First-principles data

alpha-Li2O, +2% equibiaxial strain in (001), other strain components zero by GGA-PBE => mh* (harmonic average over directions) 1.323 m_0, strain energy Es 4.350 meV per atom, average in-plane stress (σxx + σyy)/2 (tensile > 0) 3.956 GPa
ordered In0.5Al0.5P (P3m1) by GGA-PBE => mh* (harmonic average over directions) 0.281 m_0